Calculated properties

- orthorhombic Cl1 H3 K4 in Cmmm, neutral potassium vacancy defect (next to 1 Cl and 5 H), 48 atoms/cell: HSE06 (remark: doubtful: the run may have ended in a false, metastable or unconverged electronic or spin state) computed largest eigenvalue gap in the neighborhood of the Fermi level 4.608 eV, computed energy gap between occupied and unoccupied states 0.000 eV, maximum atom-resolved spin moment 0.183 μ_B